Mo3 Se4 Te2 (Cm) was studied in r2SCAN+D3(BJ), where its atomic volume equals 22.2 Å^3/atom.

Within PBEsol+DMFT, Zn substituting for Al in NbCo4Al (F-43m) (1 in 4) is found to have a largest long-lived d-shell local moment in the paramagnetic state of 0.324 μ_B and a largest instantaneous d-shell magnetic moment of 1.756 μ_B.

Within rVV10, a Br-on-Se substitution (site 2 of 5) in Pt5 S1 Se5 Te4 (P3m1) (substituted fraction x = 1/15) is found to have a substitutional energy of 0.15 eV.

A Sb-on-Se substitution (next to 1 Cu and 2 Sc) in Ba1 Cu1 Sc1 Se3 (P21/m) (substituted fraction x = 1/12) was studied in MACE-MPA-0 (machine-learned potential), where its substitutional energy equals 2.31 eV.